[r²SCAN-D4//ωB97X-D3(BJ)] the gas-phase dissociative ionization e⁻ + GeH(NMe2) → GeH⁺ + NMe2 + 2 e⁻ (remark: not checked against measurements): reaction threshold energy from thermochemistry at 0 K = 11.18 eV
[r²SCAN+rVV10 with PBEsol's Born charges and ε∞] rutile (110) TiO₂/HfO₂ SL, single-domain P1̄ phase at 0 K, repeating sequence of 2 and 1 cation layers, strain clamped at the stress-free state, undistorted rutile axes with a ≤ b (remark: this method missed its lab check; the rutile cell can't hold a distortion that may lower it; undoped rutile TiO2 comes out much too soft): average static permittivity ⟨εs⟩ = 76.1, ε⊥(ω = 0) normal to the layers = 59.8, static dielectric tensor component εaa = 44.8, εb(0) = 45.9, static εr along c = 138
[r2SCAN] Ti at the Cu(111)/TaN(0001) coincidence interface with N-terminated WC-type TaN, one solute per 0.66 nm² of interface, lattice-matched at 4:3 surface cells with a 30° twist, mismatch strain of -0.6% and -0.6% taken up by TaN (remark: not checked against measurements; an idealized interface, with no sites tried inside the TaN; the two sides sheared, so it depends on the coverage): solute segregation energy to the lowest-energy site from a substitutional site in bulk Cu (negative if bound) = -3.12 eV
[ωB97M-V//ωB97X-D3(BJ)] gas-phase cleavage of the parent ion SnH₂(AsH₃)⁺ into the fragment ion SnH(AsH₃)⁺ and atomic H (remark: not checked against measurements): dissociation energy at 0 K = 1.59 eV
[scalar-relativistic MP2] an isolated pair of neutral Rb and Xe atoms, lowest electronic state found, head-on collision, by centre-of-mass energy (remark: not checked against measurements): r_min at 1 eV = 2.818 angstrom, r_min at 3 eV = 2.468 angstrom, r_min at 10 eV = 2.069 angstrom, r_min at 30 eV = 1.691 angstrom, r_min at 100 eV = 1.290 angstrom, r_min at 300 eV = 0.972 angstrom
[r²SCAN-D4//ωB97X-D3(BJ)] gas-phase dissociation HfCp(OH)2 → Hf(OH)2 + Cp (remark: not checked against measurements): energy required to break the bond at T = 0 K = 4.57 eV
[r2SCAN] monoclinic ZnGaInO₄ (space group P2/m, #10), O vacancy paired with a N-on-O substitution, cations ordered, energetically most favourable configuration at each charge (remark: not checked against measurements): algebraically smallest eigenvalue of Pij, the elastic dipole tensor, in the +1 charge state with EF at the valence-band edge (positive if the crystal expands) = 1.9 eV, P2 (principal elastic dipole components ordered P1 ≤ P2 ≤ P3, positive = expansive), q = +1, EF = E_VBM = 2.1 eV, maximum eigenvalue of the elastic dipole tensor Pij for q = +1 and EF = E_VBM (positive = expansive) = 8.1 eV
[scalar-relativistic r²SCAN] an isolated pair of neutral Co and Pb atoms, lowest electronic state found: energy difference ΔE between the second-lowest and lowest electronic configurations found at a separation of 1.3 Å = 0.47 eV, energy difference ΔE between the second-lowest and lowest electronic configurations found at a separation of 1.4 Å = 0.04 eV, energy difference ΔE between the second-lowest and lowest electronic configurations found at a separation of 1.5 Å = 0.28 eV, energy difference ΔE between the second-lowest and lowest electronic configurations found at a separation of 1.8 Å = 0.67 eV, energy difference ΔE between the second-lowest and lowest electronic configurations found at a separation of 2 Å = 0.63 eV, energy difference ΔE between the second-lowest and lowest electronic configurations found at a separation of 2.2 Å = 0.44 eV
[ωB97M-V//ωB97X-D3(BJ)] gaseous IrH2⁺, triplet, cation of: iridium dihydride (remark: the singlet is spin-contaminated, so the true gap is probably about twice this): E(singlet) − E(triplet) = 0.26 eV
[r2SCAN] Si, O interstitial paired with a H interstitial, charge state +1 (remark: such values missed their lab check; one k-point can split like atoms by about 0.3 eV; the frozen core may make Si's shifts 10 to 20% too large): Si 2p initial-state CLS (binding-energy scale, perfect-crystal reference) of one atom at a distance of 5.3 Å from the defect centre = 0.33 eV
[LDA] w-Al₀.₈₃Sc₀.₁₇N:In with In at 16.7% of cation sites, cell relaxed to zero stress, single Al₃₂Sc₈In₈N₄₈ SQS, all units switched together via the layered hexagonal phase (remark: not checked against measurements): switching barrier Eb = 181.2 meV per formula unit, E_reversed − E_initial (dopants fixed in place) = -0.1 meV per formula unit, spontaneous polarization Ps (half the switched charge along c) = 122.3 μC/cm2
[HSE06] F on O's site in amorphous In-Ga oxide (In:Ga = 1:5), mean over 5 sites with 1 In + 2 Ga around the replaced O (remark: a learned potential made the glass; not checked against measurements): O vacancy filling energy relative to ½F₂ (q = +2 empty, q = +1 filled, EF at the CBM, negative if exothermic) = -5.57 eV
[HSE06-D3(BJ)//r²SCAN+rVV10] otherwise hydrogen-terminated Ge(110) surface, reaction PH2C(CH3)3(g) → PH2* + C(CH3)3* (dissociative adsorption) at two bonded surface atoms (bare Ge and bare Ge), slab model with a 1.36 nm² lateral cell (remark: not checked against measurements): pre-reaction adsorption energy, negative when bound = -1.57 eV, reaction energy with the separated reactants as the zero of energy, to the product = -1.70 eV
[HSE06-D3//r²SCAN+rVV10] TiCl4 adsorbed on AlN(10-10), with one OH on each top Al and one H on each top N, coverage 1.08 per nm², intact (remark: not checked against measurements; the surface is metastable, as it has a lower form): adsorption energy, negative when adsorption is favourable = -1.86 eV
[PBEsol] HfO₂(1̄11) (monoclinic, hydroxylated, terminal OH 2.3/nm², bridging OH 2.3/nm²), band of the umbrella of CH3 bonded to Si (3 modes per cell) at the reacting site after the step O-H* + SiMe3Cl → O-SiMe3* + HCl, computational cell 1.3 nm² in area (remark: such values missed their lab check in r2SCAN+rVV10; the product may have lower forms): intensity-weighted mean harmonic frequency = 1196 cm^-1
[RPBE ΔSCF on r²SCAN+rVV10 geometries] bare NiSi(010), in the setting Pnma, whose b is the shortest axis, C atom (bonded to H and 2 C, and to Si of the surface) of intact adsorbed Pt(MeCp)Me3, coverage 0.89 per nm² (remark: not checked against measurements; the thin slab distorts; the surface is metastable, as it has a lower form; partly dissociated, with a bond stretched by over 18%; at best metastable, as a reacted form is lower): core-level C 1s binding-energy shift (relative to C bonded to H, 2 C and Pt in gaseous Pt(MeCp)Me3, 1.41, 1.43 and 2.33 Å from its heavy neighbours, after adding the adsorbate-free surface's work function) = -1.12 eV